Simulation summary

| Compound | Symmetry | Functional | Remark | Result |
|---|---|---|---|---|
| GeRuS | Pmn2_1 | r²SCAN + spin-orbit coupling | The undoped crystal's own electrons and holes change the coefficient by 10 μV/K or more up to 10¹⁸ per cm³ at 600 K and up to 10¹⁹ at 900 K, and the second set's often at heavier doping and lower temperature too. Those values, of which some even have their sign reversed, hang on the gap, and on giving electrons and holes the same relaxation time. r2SCAN usually makes a gap too narrow | undoped conductivity σ divided by scattering time τ at 300 K 2.7e-06 ×10¹⁸ per Ω m s |
| As2BK3 | C2/c | HSE06 + spin-orbit coupling | - | undoped conductivity σ divided by scattering time τ at 900 K 2.1e-05 ×10¹⁸ per Ω m s |
| Se4SiSn | P-42c | HSE06 + spin-orbit coupling | - | undoped conductivity σ divided by scattering time τ at 600 K 6.8e-05 ×10¹⁸ per Ω m s |
| BaAu2SnS4 | C2221 | HSE06 + spin-orbit coupling | - | undoped conductivity σ divided by scattering time τ at 600 K 3.7e-06 ×10¹⁸ per Ω m s |
| half-Heusler RhSbTi | - | HSE06 + spin-orbit coupling | - | undoped conductivity σ divided by scattering time τ at 900 K 0.0032 ×10¹⁸ per Ω m s |
| CoCuPtS4 | Imma | HSE06 + spin-orbit coupling | - | intrinsic a-axis conductivity per unit relaxation time (σa/τ) at T = 600 K 0.00013 ×10¹⁸ per Ω m s; intrinsic a-axis conductivity per unit relaxation time (σa/τ) at T = 900 K 0.011 ×10¹⁸ per Ω m s; intrinsic electrical conductivity in the b direction divided by the relaxation time at 600 K 0.00012 ×10¹⁸ per Ω m s; intrinsic electrical conductivity in the b direction divided by the relaxation time at 900 K 0.011 ×10¹⁸ per Ω m s; intrinsic σ/τ along c at 600 K 0.00011 ×10¹⁸ per Ω m s; intrinsic σ/τ along c at 900 K 0.010 ×10¹⁸ per Ω m s |
| Al4SiC4 | P63mc | HSE06 + spin-orbit coupling | - | undoped conductivity σ divided by scattering time τ at 900 K 9.7e-05 ×10¹⁸ per Ω m s |
| α-Ag3O4V | - | HSE06 + spin-orbit coupling | - | undoped conductivity σ divided by scattering time τ at 900 K 3.4e-05 ×10¹⁸ per Ω m s |
| AuCl4Rb | C2/c | r²SCAN + spin-orbit coupling | The holes are so heavy that they may hop rather than move in bands, which the calculation assumes | undoped conductivity σ divided by scattering time τ at 900 K 2.4e-05 ×10¹⁸ per Ω m s |
| TiFe4Si3 | P4/mmm | HSE06 + spin-orbit coupling | - | intrinsic a-axis conductivity per unit relaxation time (σa/τ) at T = 600 K 0.00056 ×10¹⁸ per Ω m s; intrinsic a-axis conductivity per unit relaxation time (σa/τ) at T = 900 K 0.042 ×10¹⁸ per Ω m s; intrinsic σ/τ along c at 600 K 0.00014 ×10¹⁸ per Ω m s; intrinsic σ/τ along c at 900 K 0.0095 ×10¹⁸ per Ω m s |
| BaSr4Te5 | I4/mmm | HSE06 + spin-orbit coupling | - | undoped conductivity σ divided by scattering time τ at 900 K 2e-05 ×10¹⁸ per Ω m s |
| Bi4SiSe7 | P-3m1 | r²SCAN + spin-orbit coupling | The undoped crystal's own electrons and holes change the coefficient by 10 μV/K or more up to 10¹⁹ per cm³ at 300 K, up to 10²⁰ at 600 K and up to 10²¹ at 900 K, and the second set's often at heavier doping and lower temperature too. Those values, of which some even have their sign reversed, hang on the gap, and on giving electrons and holes the same relaxation time. r2SCAN usually makes a gap too narrow. HSE06 gives these bands a gap of 0.22 eV | intrinsic σ/τ along c at 300 K 0.080 ×10¹⁸ per Ω m s; intrinsic σ/τ along c at 600 K 0.34 ×10¹⁸ per Ω m s; intrinsic σ/τ along c at 900 K 0.61 ×10¹⁸ per Ω m s |